First-principles data

HSE06+D3 run on hexagonal Ga2ScB3N6 [P-62m, hexagonal], using the Ga2AlB3N6 cell parameters finished: average nearest-neighbor distance = 1.658 angstrom, avg. NN distance at the Sc site (3 neighbors) = 1.764 angstrom
r2SCAN run on cubic ZrIr7 [Fm-3m, cubic], [110] axis strained by +2%, remaining dimensions unchanged finished: average nearest-neighbor distance = 2.760 angstrom, distance from zirconium to the closest atom in its first coordination shell = 2.760 angstrom, distance from zirconium to the furthest atom in its first coordination sphere = 2.816 angstrom
PBEsol run on trigonal Cd2NiO3 [P-3m1, trigonal], noncoplanar tetrahedral spin state finished: average nearest-neighbor distance = 2.225 angstrom
r2SCAN run on trigonal BaTeWO6 [P3, trigonal] (remark: doubtful: two programs disagree under PBEsol) finished: average nearest-neighbor distance = 1.940 angstrom
HSE06+D3 run on orthorhombic hafnium triselenide (HfSe3) [Cmcm, orthorhombic], +1% (010) biaxial strain, out-of-plane dimension fixed finished: average nearest-neighbor distance = 2.523 angstrom, distance from hafnium to the closest atom in its first coordination shell = 2.701 angstrom, distance from hafnium to the furthest atom in its first coordination sphere = 2.875 angstrom
PBEsol run on CoPd2 [Immm], spins up-down-up-down finished: average nearest-neighbor distance = 2.620 angstrom
r2SCAN run on tetragonal PbHg4S5 [I4/mmm, tetragonal], using the PbCd4S5 cell parameters finished: average nearest-neighbor distance = 2.710 angstrom, avg. NN distance at the Hg site (6 neighbors) = 2.779 angstrom
r2SCAN run on orthorhombic BaRu2Ga5 [Immm, orthorhombic], +1% (001) biaxial strain, out-of-plane dimension fixed finished: average nearest-neighbor distance = 2.582 angstrom, distance from gallium to the closest atom in its first coordination shell = 2.357 angstrom, distance from gallium to the furthest atom in its first coordination sphere = 3.279 angstrom
r2SCAN run on V3B4 [Immm], +3% shear strain between [001] and [010] finished: average nearest-neighbor distance = 1.944 angstrom, distance from vanadium to the closest atom in its first coordination shell = 2.186 angstrom, distance from vanadium to the furthest atom in its first coordination sphere = 2.381 angstrom
r2SCAN run on orthorhombic PdPtS4 [Pca2_1, orthorhombic], using the PdPtSe4 cell parameters finished: average nearest-neighbor distance = 2.184 angstrom, avg. NN distance at the S site (4 neighbors) = 2.501 angstrom
r²SCAN+rVV10 run on Sn2H2Cl4 [P21/c], +2% biaxial strain in the (001) plane, other dimensions held finished: average nearest-neighbor distance = 2.023 angstrom, distance from chlorine to the closest atom in its first coordination shell = 2.334 angstrom, distance from chlorine to the furthest atom in its first coordination sphere = 2.356 angstrom
PBEsol run on rhombohedral CaYPTe [R3m, rhombohedral], using the CaLaPTe cell parameters finished: average nearest-neighbor distance = 2.977 angstrom, avg. NN distance at the Y site (6 neighbors) = 3.020 angstrom
PBEsol run on tetragonal BaMn2Pb2 [I4/mmm, tetragonal], using the BaMn2Sn2 cell parameters finished: average nearest-neighbor distance = 2.861 angstrom, avg. NN distance at the Pb site (5 neighbors) = 2.745 angstrom
PBEsol run on hexagonal Pt5Au [P-62m, hexagonal], using the Pt5Cu cell parameters finished: average nearest-neighbor distance = 2.708 angstrom, avg. NN distance at the Au site (12 neighbors) = 2.752 angstrom
r2SCAN run on Rh2CuAl [P2/m], on the lattice of Ni2CuAl finished: average nearest-neighbor distance = 2.474 angstrom, avg. NN distance at the Rh site (12 neighbors) = 2.530 angstrom
r²SCAN+D3(BJ) run on trigonal YCuP2Te6 [P-31c, trigonal], using the YCuP2Se6 cell parameters finished: average nearest-neighbor distance = 2.469 angstrom, mean radius of the first coordination shell around the tellurium site = 2.415 angstrom
r2SCAN run on Co5Ni3Pt2 [Amm2], +2.25% shear strain between [010] and [001] finished: average nearest-neighbor distance = 2.475 angstrom, distance from nickel to the closest atom in its first coordination shell = 2.382 angstrom, distance from nickel to the furthest atom in its first coordination sphere = 2.705 angstrom
r²SCAN+D3(BJ) run on orthorhombic arsenic trisulfide (As2S3) [Pnma, orthorhombic], using the Sb2S3 cell parameters finished: average nearest-neighbor distance = 2.287 angstrom, mean radius of the first coordination shell around the arsenic site = 2.491 angstrom
HSE06 run on trigonal Al2TeO6 [P-31m, trigonal], +3% (11-20) biaxial strain, out-of-plane dimension fixed finished: average nearest-neighbor distance = 1.912 angstrom, distance from aluminum to the closest atom in its first coordination shell = 1.903 angstrom, distance from aluminum to the furthest atom in its first coordination sphere = 1.943 angstrom
r2SCAN run on orthorhombic LuPdAl [Pnma, orthorhombic], [001] axis strained by +3%, remaining dimensions unchanged finished: average nearest-neighbor distance = 2.678 angstrom, distance from palladium to the closest atom in its first coordination shell = 2.588 angstrom, distance from palladium to the furthest atom in its first coordination sphere = 3.007 angstrom
PBEsol run on orthorhombic MnV2B4 [Immm, orthorhombic], using the MnFe2B4 cell parameters finished: average nearest-neighbor distance = 1.877 angstrom, avg. NN distance at the V site (7 neighbors) = 2.149 angstrom
r2SCAN run on cubic Rb3ReH6 [Fm-3m, cubic], using the Cs3ReH6 cell parameters finished: average nearest-neighbor distance = 2.205 angstrom, mean radius of the first coordination shell around the rubidium site = 3.231 angstrom
r²SCAN+D3(BJ) run on C8H8BrNO2 [P21], +6.75% shear strain between [100] and [010] finished: average nearest-neighbor distance = 1.185 angstrom, distance from oxygen to the closest atom in its first coordination shell = 1.227 angstrom, distance from oxygen to the furthest atom in its first coordination sphere = 1.437 angstrom
r2SCAN run on hexagonal ZrNi2Ge [P6_3/mmc, hexagonal], +2.4% (0001) biaxial strain, out-of-plane dimension fixed finished: average nearest-neighbor distance = 2.535 angstrom, distance from nickel to the closest atom in its first coordination shell = 2.478 angstrom, distance from nickel to the furthest atom in its first coordination sphere = 2.745 angstrom